Simulation summary

Task: estimate the hybrid DFT (HSE06) result for Ti at an interstitial site in monoclinic hafnium oxide (total spin moment of 1 μB in the +3 charge state and 0 μB in the +2 charge state) (remark: the spin is unsure; such barriers missed their lab check, and real ones can be far lower).
Answer: classical activation energy for electron capture at charge +3, from the CC diagram 0.80 eV and Marcus barrier for conduction-band electron capture by the +3 charge state 0.65 eV